Simulation summary

transition-state theory on ωB97M-V//r²SCAN+rVV10 predicts that the reaction OH* + Si(OH)(OtBu)3 → C12H27O4Si* + H2O (Si(OH)(OtBu)3 = tris(tert-butoxy)(hydroxy)silane) on methylated a-SiO₂ slab modeling SiOCH, bearing 2.8 Si-CH₃ groups and 1.4 OH groups per nm² (in-plane cell area 1.45 nm², pressure of the gas 10 Pa) (remark: r2SCAN+rVV10 missed its lab check on sticking probabilities; one patch of a glass that a learned potential made; the slab may have a lower form; with estimated vibrations) has a log10 of the net rate per site in s⁻¹, ignoring competing reactions (150 °C) of -8.5, a log10 of the net rate per site in s⁻¹, ignoring competing reactions (250 °C) of -7.7, a log10 of the net rate per site in s⁻¹, ignoring competing reactions (350 °C) of -7.1 and a log10 of the net rate per site in s⁻¹, ignoring competing reactions (450 °C) of -6.7.